WTi [P2_1/m]
functional: r²SCAN
average Bader volume of Ti: 11.1 Å³
average Bader volume of W: 21.1 Å³

MgHg4Se5 [P3m1]
functional: r²SCAN+rVV10
average Bader volume of Mg: 7.0 Å³
average Bader volume of Hg: 27.1 Å³
average Bader volume of Se: 33.8 Å³

SnPb3Sr2Se6 [C2/m]
functional: r²SCAN+rVV10
average Bader volume of Sr: 19.2 Å³
average Bader volume of Pb: 25.9 Å³
average Bader volume of Sn: 24.5 Å³
average Bader volume of Se: 35.0 Å³

SnGa3Au4Sr2 [P-4m2]
functional: r²SCAN
average Bader volume of Sr: 19.2 Å³
average Bader volume of Au: 27.3 Å³
average Bader volume of Ga: 17.3 Å³
average Bader volume of Sn: 23.3 Å³

MgLa3Ba3Te8 [R-3m]
functional: r²SCAN+rVV10
average Bader volume of Ba: 29.5 Å³
average Bader volume of La: 24.2 Å³
average Bader volume of Mg: 7.6 Å³
average Bader volume of Te: 51.8 Å³

LaNiCuSn2 [P4/nmm]
functional: r²SCAN
average Bader volume of La: 22.8 Å³
average Bader volume of Ni: 16.9 Å³
average Bader volume of Cu: 16.8 Å³
average Bader volume of Sn: 23.7 Å³

AmSe2I2 [P-1]
functional: r²SCAN+rVV10
average Bader volume of Am: 20.7 Å³
average Bader volume of Se: 31.3 Å³
average Bader volume of I: 45.6 Å³

Al3Ta4Ti2C3 [C2/c]
functional: r²SCAN
average Bader volume of Ti: 9.7 Å³
average Bader volume of Ta: 15.3 Å³
average Bader volume of Al: 18.2 Å³
average Bader volume of C: 11.3 Å³

Pb8Cd(BO3)6 [R-3]
functional: r²SCAN
average Bader volume of Pb: 26.1 Å³
average Bader volume of Cd: 14.1 Å³
average Bader volume of B: 1.6 Å³
average Bader volume of O: 15.3 Å³

CuGe2As3 [Imm2]
functional: r²SCAN
average Bader volume of Cu: 15.7 Å³
average Bader volume of Ge: 19.8 Å³
average Bader volume of As: 25.6 Å³

Al3Ir2NiTi2Hf [Amm2]
functional: r²SCAN
average Bader volume of Hf: 13.0 Å³
average Bader volume of Ti: 10.0 Å³
average Bader volume of Ni: 24.3 Å³
average Bader volume of Ir: 27.7 Å³
average Bader volume of Al: 8.3 Å³

BaPtGa3 [I4mm]
functional: r²SCAN
average Bader volume of Ba: 24.9 Å³
average Bader volume of Pt: 26.8 Å³
average Bader volume of Ga: 19.1 Å³

ZnAg4La [F-43m]
functional: r²SCAN
average Bader volume of La: 22.2 Å³
average Bader volume of Ag: 19.9 Å³
average Bader volume of Zn: 20.8 Å³

AuPdTiMg [F-43m]
functional: r²SCAN
average Bader volume of Mg: 5.4 Å³
average Bader volume of Ti: 10.5 Å³
average Bader volume of Pd: 23.1 Å³
average Bader volume of Au: 26.5 Å³

Ni4GdB [P6/mmm]
functional: r²SCAN
average Bader volume of Gd: 15.7 Å³
average Bader volume of Ni: 12.5 Å³
average Bader volume of B: 7.7 Å³

NbKCsSeS2 [P-1]
functional: r²SCAN+rVV10
average Bader volume of Cs: 39.4 Å³
average Bader volume of K: 22.6 Å³
average Bader volume of Nb: 16.1 Å³
average Bader volume of Se: 45.0 Å³
average Bader volume of S: 37.3 Å³